At the DFT (PBEsol) level, randomly placed Si atoms on Ta sites in Ta2N [P-3m1] (3.0 per 100 lattice sites, or 5% of the Ta sites) (remark: many defects may have changed form on relaxing) shows a density of states at the Fermi level of 0.38 states/(eV atom).
At the DFT (r2SCAN) level, the L12 Al3Sc(111) / about 10 Å of melt-quenched TiN / L12 Al3Sc(111) junction (lowest-energy one of 3 small samples, layers from the bottom up, close-packed rows in parallel, electrodes twinned) (remark: a learned potential made the glass; the film has reacted with the leads) shows a net Bader charge per area of the lower Al3Sc of 15.2 e/nm², a net Bader charge per area of the TiN of -19.3 e/nm² and a net Bader charge per area of the upper Al3Sc of 4.1 e/nm².
At the LC-ωPBE-D3(BJ)/SMD//B3LYP-D4 level, Hf–O bond cleavage in Hf(OH)3-OHf(OH)3 (HfO2 cluster model) by two HF molecules in aqueous solution (3 additional explicit water molecules, 1 M preassociated etchant, incoming ligand binds to the metal first) (remark: this method missed its lab check; the metal has fewer neighbors than in many solids, so may react far more easily than its film; the metal may hold too few waters; ωB97M-V's barriers on metals are below measured ones; forms with a further bridge, which can be much lower, were left out) shows a Gibbs energy barrier at 25 °C (largest rise from the reactants or any minimum reached first) of 60.9 kJ/mol and a log10 of the Eyring rate per bond in s⁻¹ (25 °C, 1 mol/L of preassociated etchant) of 2.1.
At the hybrid DFT (HSE06) level, a near-interfacial V_Si center in a HfO2-on-Si(001) stack (Si region, 3.1 Å from its upper (001) boundary with HfO2 (interface no. 1), 4 Si in the site's first coordination shell) (remark: one site in one model) shows a net spin moment (charge state -2) of 0.00 μB and a shortest distance across the vacancy, Si-Si (charge state -2) of 2.65 Å.
According to transition-state theory on optB88-vdW//r2SCAN+rVV10, Mo(CO)6 adsorbed on a full inhibitor layer of ethanethiol (bound by EtSH + OH* → C2H5S* + H2O; 4.5 per nm²) on amorphous Al2O3 with 7.2 OH per nm² (1.11 nm² cell) (remark: not checked against measurements; one patch of a glass that a learned potential made; the slab has a lower form; with estimated vibrations) has a Arrhenius activation energy of molecular desorption (250 °C) of 0.49 eV, a log10 of the rate constant of molecular desorption in s⁻¹ (150 °C) of 10.6, a log10 of the rate constant of molecular desorption in s⁻¹ (250 °C) of 11.7 and a log10 of the rate constant of molecular desorption in s⁻¹ (350 °C) of 12.4.
At the rev-vdW-DF2 level, CH/δ-Ni2Si(100), Ni-terminated surface (lattice constants c > a > b) (supercell area of 1.05 nm²) (remark: not checked against measurements) shows a mean formation energy per adsorbate (1.0 per nm², against CH4(g) and H2(g)) of 1.55 eV, a mean formation energy per adsorbate (3.8 per nm², against CH4(g) and H2(g)) of 1.74 eV, a mean formation energy per adsorbate (5.7 per nm², against CH4(g) and H2(g)) of 1.85 eV and a mean formation energy per adsorbate (7.6 per nm², against CH4(g) and H2(g)) of 1.93 eV.
At the PBEsol ΔSCF on r2SCAN+rVV10 geometries level, an N atom (in C12H29N3Ta; bonded to 2 C and Ta) of reacted Ta(NtBu)(NEt2)3 (split into C12H29N3Ta (on Si and Ti) and C4H10N (on Si and Ti)) on TiSi2(001) (Strukturbericht C54, clean surface) (surface coverage 0.64 nm⁻²) (remark: its lab check passed, but had no case like this; the thin slab distorts; the surface is metastable, as it has a lower form; other products may be lower) shows a core-level N 1s binding energy (from the Fermi level, calibrated to one measured line) of 398.26 eV.
According to HISS, interstitial Ga in InGaZnO4 [P2/m] (with its cations ordered, net spin 1 μB at charge +2 and 0 μB at charge +1, in a metastable form at charge +1) (remark: one charge is never the lowest (negative U); the same atoms are lower as another defect; such values missed their lab check) has a vertical photoionization energy (electron release from charge +1) of 1.81 eV and a vertical emission energy if radiative (hole capture at charge +1) of 2.23 eV.
According to PBEsol on HSE06 geometries, a C–Ge defect pair (C_N–Ge_Si) in beta-trisilicon tetranitride (charge 0, spin 1/2, on the N site with 3 Si at a mean 1.73 Å, about Cs symmetry, nucleus: Si with 4 N at 1.72 to 1.75 Å, 3.45 Å from the atom with the most spin, mean of 2 alike) (remark: the isotropic part lacks core polarization) has an isotropic ²⁹Si hyperfine coupling a of 2.62 MHz and an axial ²⁹Si hyperfine coupling b (A∥ = a + 2b) of -0.47 MHz.
At the r2SCAN+rVV10 level, one H2 molecule in amorphous phase of AlN (lowest-energy interstitial site of one cell, centre 1.98 Å from the nearest pristine host atom, shortest contact with the host H···Al 1.95 Å) (remark: not checked against measurements; a learned potential made the glass; for the intact gas, which may also react with the glass) shows a solution energy (from the free gas, negative if bound) of 0.66 eV and a zero-point correction to the solution energy of 0.17 eV.
At the PBE0-D3(BJ)//ωB97X-D3(BJ) level, the gas-phase dissociation B(allyl)Cl2 → BCl2 + allyl (remark: not checked against measurements) shows a bond dissociation energy at 0 K of 3.64 eV.
At the transition-state theory on rev-vdW-DF2//r2SCAN+rVV10 level, the reaction HfCp2Me2 → Hf(C5H5)2Me* + Me* (HfCp2Me2 = bis(cyclopentadienyl)dimethylhafnium) at a full inhibitor layer of pyridine (bound by pyridine → C5H4N* + ½ H2; 4.7 per nm²) on W(110) (clean surface) (supercell area 1.48 nm², p_gas = 10 Pa) (remark: not checked against measurements; a higher saddle may lie on the way; the reference layer relaxed to a lower form; with estimated vibrations) shows a Arrhenius activation energy of the reaction from the adsorbed state (250 °C) of 3.12 eV, a log10 of the rate constant of the reaction from the adsorbed state in s⁻¹ (250 °C) of -20.0, a log10 of the reverse rate constant in s⁻¹ (250 °C) of -6.0 and a log10 of the reaction probability per collision (250 °C) of -33.3.
At the ωB97M-V//r2SCAN+rVV10 level, Cl adatom on clean MgO(100) (coverage of 0.71 nm⁻²) (remark: not checked against measurements) shows an adsorption energy (negative if bound) of -1.12 eV and an adsorption energy (against half a free Cl2 molecule) of 0.13 eV.
At the PBEsol on r2SCAN geometries level, an interstitial Rh atom in a-SiC:H with 42% H (total charge -1, E_F halfway between the band edges, sample mean over cells with the metal at each cell's lowest-energy site) (remark: not checked against measurements; the glass is a bond-switching model) shows a solution energy (against bulk Rh) of 0.63 eV and a solution energy (against a free Rh atom) of -6.05 eV.
At the DFT-LDA level, CaZrO3 perovskite ((110)-oriented film under +2% biaxial strain, Pnma phase, pseudocubic axes with a ≤ b) (remark: not checked against measurements) shows a lattice constant a of 3.945 Å, a lattice constant b of 3.945 Å, a lattice constant c of 4.033 Å, a volume per formula unit of 62.69 Å³, a mean bond angle at the anions that join octahedra of 144.3 degrees and a largest deviation of a cell angle from 90° of 2.6 degrees.
At the optB88-vdW//rev-vdW-DF2 level, Ti(C2H5)I3* dissociation to Ti(C2H4)I3* + H* on the (110) face of the γ phase of TiAl, Al-terminated (remark: the same calculation in rev-vdW-DF2 missed its lab check; further bonds break past the saddle) shows an activation barrier from the adsorbed reactant of 0.94 eV.
According to ωB97X-D3(BJ), the gas-phase formation of Mo(SiH3)I3 and HI from MoI4 and SiH4 by silylation has an activation entropy at 298 K and 1 bar (from separated reactants, triplet path) of -115.3 J/(mol K) and a zero-point contribution to the activation enthalpy (from separated reactants, triplet path) of -3.6 kJ/mol.
According to HSE06 on r2SCAN+rVV10 geometries, cadmium-doped ZnO, hexagonal BN-like polymorph with planarity enforced, 8.33% cation-site doping (relaxed lattice parameters and positions (zero stress), one Zn44Cd4O48 SQS, no configurational averaging) (remark: not checked against measurements) has an energy relative to the wurtzite phase of 128.4 meV per formula unit.
According to B3LYP-D4/C-PCM, Si(OH)3-NH2 in an aqueous medium (prior to attack on the bond marked by the dash) has a Si-N distance (bond to the leaving group) of 1.694 Å.
According to rev-vdW-DF2, the reaction Ti(CH3CH(CH3)OH)(CH3CH(CH3)O)3(NH2)* → Ti(CH3CH(CH3)O)3(NH2)* + CH3CH(CH3)OH* on N/Ti-terminated TiN(100) (remark: this method puts whole depositions too far uphill) has a reaction energy (each species adsorbed separately) of -0.28 eV.
According to rev-vdW-DF2//r2SCAN+rVV10, CoCp2 adsorbed on fluorinated monoclinic HfO2(001), with 7.6 bridging F per nm² (molecularly adsorbed at 0.95 per nm²) (remark: not checked against measurements; one of several forms of this termination; the surface is metastable, as it has a lower form) has an adsorption energy (negative if bound) of -0.86 eV.
According to B3LYP-D4/C-PCM, the first transition state in the aqueous cleavage of the Si-N bond of Si(OH)2-NH in the ring Si(OH)2NH(SiH2NH)2 (a cluster model of silicon nitride) by HF (3 further explicit waters, etchant at 1 mol/L, associative path; at this point: Si-F forms) has a Si-N distance (bond to the leaving group) of 1.891 Å, a magnitude of the imaginary frequency of 134 cm-1, a Si-F distance (forming bond) of 2.419 Å and an angle between the forming bond and the bond to the leaving group of 177 degrees.
At the hybrid DFT (HSE06) level, Te-substitutional Al in freestanding ML 2H-MoTe2 shows a most stable charge with Fermi level in mid gap of -1 e, a highest stable charge of 0.00 e and a lowest stable charge of -1 e.
At the r2SCAN+rVV10 level, a single Ir adatom on Ir(111) under 1.5% of biaxial compression shows a distance to the nearest Ir atom (at its lowest site) of 2.47 Å, a height above the clean surface's outermost atom (at its lowest site) of 1.98 Å, a Bader charge (at its lowest site) of -0.05 e, a magnitude of its Hirshfeld spin moment (at its lowest site) of 0.77 μB and an energy in the hcp hollow less that in the fcc hollow of 0.017 eV.
At the DFT (r2SCAN) level, Si at the (10-11)[1-210] symmetric tilt grain boundary in hcp Ru (1.52 solute atoms per nm²) (remark: this method missed its lab check) shows a segregation energy from its most stable site in bulk Ru (negative if bound) (most stable site) of -0.84 eV.
According to LAK + Boltzmann transport with a constant mean free path, cubic lutetium dihydride (r2SCAN lattice parameters and atomic positions) (remark: not checked against measurements) has a transverse orbital magnetoresistance Δρ/ρ (averaged over three axes, with field times mean free path at 100 T nm) of 0.055 %, a transverse orbital magnetoresistance Δρ/ρ (averaged over three axes, with field times mean free path at 1000 T nm) of 4.8 %, a longitudinal orbital magnetoresistance Δρ/ρ (averaged over three axes, with field times mean free path at 100 T nm) of 0.058 % and a longitudinal orbital magnetoresistance Δρ/ρ (averaged over three axes, with field times mean free path at 1000 T nm) of 4.8 %.
At the CCSD(T)//ωB97X-D3(BJ) level, AlBr⁺ formation from gas-phase AlBrI (e⁻ + AlBrI → AlBr⁺ + I + 2e⁻) (remark: not checked against measurements) shows a thermochemical threshold energy at 0 K of 10.58 eV.
At the r2SCAN on HSE06 geometries level, Cu on the Hf site in ordered Hf0.5Zr0.5O2 [Pc] (polar orthorhombic phase, Hf and Zr in alternate (001) planes, charge +1, spin 2, about C1 symmetry, nucleus: O with 2 Zr at 2.11 to 2.23 Å, 1 Hf at 2.21 Å and 1 Cu at 2.22 Å, 2.22 Å from the atom with the most spin) (remark: this charge is never the stable one; a lower, rearranged state exists; in a test radical the isotropic part was over 25% off the all-electron value) shows an isotropic ¹⁷O hyperfine coupling a of -7.64 MHz and an axial ¹⁷O hyperfine coupling b (A∥ = a + 2b) of -4.12 MHz.
At the r2SCAN-D4//ωB97X-D3(BJ) level, the gas-phase dissociative electron attachment e⁻ + SnH2(OMe)2 → SnH(OMe)2 + H⁻ (remark: not checked against measurements) shows a thermochemical threshold energy at 0 K of 2.21 eV.
At the DFT (r2SCAN) level, Nb3Au2 [I4/mmm] (r2SCAN lattice parameters and atomic positions) shows a ballistic conductance per area (across the (001) plane) of 0.479 ×10¹⁵ S/m², a ballistic conductance per area (across the (100) plane) of 0.669 ×10¹⁵ S/m², a ballistic conductance per area (across the (110) plane) of 0.660 ×10¹⁵ S/m², a ballistic conductance per area (across the (101) plane) of 0.662 ×10¹⁵ S/m² and a ballistic conductance per area (across the (111) plane) of 0.658 ×10¹⁵ S/m².
According to r2SCAN+rVV10, a single Mo adatom on Mo(110) with 25% of the surface-layer atoms replaced by Zr (remark: not checked against measurements; the added element's arrangement is assumed) has a hopping diffusion barrier in the easiest direction of 1.870 eV.
At the LAK level, B20 PtAl [P213] (r2SCAN structure) shows a ballistic conductance per area (across the (001) plane) of 0.191 ×10¹⁵ S/m², a ballistic conductance per area (across the (110) plane) of 0.185 ×10¹⁵ S/m² and a ballistic conductance per area (across the (111) plane) of 0.190 ×10¹⁵ S/m².